First-principles data

When an O atom (bonded to 1 In, 1 Ga and 2 Zn; 2.98 Å from the defect) at interstitial H (charge +1; as a hydroxyl; nearest metals Zn at 2.4 Å, Zn at 2.4 Å, In at 2.7 Å, In at 2.8 Å and In at 2.8 Å) in amorphous In-Ga-Zn-O (In:Ga:Zn = 2:1:3) is calculated with r2SCAN (remark: not checked against measurements; a learned potential made the glass; without the cell's charged background, about 0.2 eV higher per unit of positive charge; with the core hole its sign may differ), the initial-state O 1s binding-energy shift (relative to its element's mean in the defect-free film) is 1.05 eV and the initial-state O 1s binding-energy shift (relative to the same atom without the defect) is 0.84 eV.